Calculated properties

RbHoSe₂(101̄4) [R3̄m]/zirconia(210) [Pca2₁] junction by r2SCAN+rVV10 with HSE06 band edges (remark: 4f levels left out) -> E_v(film) - E_v(substrate) 2.60 eV, E_c(film) - E_c(substrate) -0.337 eV
orthorhombic In₂AlN₃ in Cmc2₁, orthorhombic by r2SCAN+rVV10 -> incompressibility 164 GPa
gadolinium aluminate (100) [Pnma]/hafnium oxide (110) [Fm3̄m] interface by r2SCAN+rVV10 -> work of separation per unit area 2.32 J m-2, minimum interfacial distance 2.14 Å, interface dipole potential -0.681 eV
P4/mmm NbRu(101) on Pnma GeSe(100) by r2SCAN+rVV10 with HSE06 band edges (remark: this method failed a lab check: a barrier's change between two metals on one substrate) -> barrier height Φ_Bn 0.485 eV, barrier height Φ_Bp 0.847 eV